## the gas-phase insertion SiH(CH3)3 + SiF2 → CH3Si(CH3)2SiHF2
transition-state theory with Eckart tunneling on PBE0-D3(BJ)//ωB97X-D3(BJ) results
remark: the same calculation in ωB97M-V missed its lab check on rates; may be far slower at low pressure
log10 of the rate constant in cm³ molecule⁻¹ s⁻¹ (100 °C, high-pressure limit): -24.3
log10 of the rate constant in cm³ molecule⁻¹ s⁻¹ (200 °C, high-pressure limit): -22.2
log10 of the rate constant in cm³ molecule⁻¹ s⁻¹ (300 °C, high-pressure limit): -20.7
log10 of the rate constant in cm³ molecule⁻¹ s⁻¹ (400 °C, high-pressure limit): -19.7

## Si(100)-(2×1), with one NH2 and one H on each dimer, and every NH2 on the same side of the row, gain peak (mostly the antisymmetric C-H stretch of CH3 bonded to N; the lower in wavenumber of 2 such) in the infrared difference spectrum (after less before, reacting groups only, field normal to the surface, 20 cm-1 line width) of the step N-H* + Hf(NEtMe)4 → N-Hf(NEtMe)3* + HNEtMe, 1.2 nm² cell
r²SCAN+rVV10 results
remark: not checked against measurements; the product may have lower forms
infrared intensity gained (per cell, as that of one line of the same height): 33 km/mol

## transition state for gas-phase ligand exchange between ReCl$_{5}$ and SiH$_{2}$I$_{2}$ to give ReCl$_{4}$I and SiH$_{2}$ClI, triplet channel
ωB97X-V results
Si-Cl distance (forming bond): 2.33 Å
Si-Cl Mayer bond order (forming bond): 0.68

## InGaZnO$_{4}$ quenched into the amorphous state at 270 K ps⁻¹, O atom (bonded to 1 In, 1 Ga and 2 Zn; 3.01 Å from the defect) at interstitial H (charge +1; as a hydroxyl; nearest metals Zn at 2.6 Å, In at 2.6 Å, In at 2.7 Å, Zn at 2.9 Å and Ga at 3.2 Å)
HSE06 on r²SCAN geometries results
remark: such values missed their lab check; a learned potential made the glass; includes a lasting rearrangement of the glass
quadrupole coupling C_Q of ¹⁷O: -3.52 MHz